First-principles data

ordered Ba₀.₅Sr₀.₅AgAuSnSe₄ in P2, monoclinic, biaxial ε_∥ = +1%, (001) plane / DFT-HSE06 / longest distance from Se to its first shell of neighbours 2.566 Å / strain normal to the (001) plane -1.741 %